Ta6GeSi (space group No. 200), Al_Si, 1 of 4 replaced by MACE-MPA-0 (machine-learned potential) → substitution energy E_sub 0.48 eV
HfOs2 Laves phase, (10-10) facet, 13.5 Å slab by DFT (PBEsol) → electronic DOS in a window of about ±0.2 eV centered on the Fermi energy 1.137 states/eV per atom
manganese tungsten silicide MnWSi2 (space group No. 38), (010) facet, 4.5 Å slab by DFT (PBEsol) (remark: doubtful) → surface energy 2.68 J m⁻²
In2Al3As4Sb (space group No. 160) by PET-OMat-S (machine-learned potential) → ΔEf -0.30 eV per atom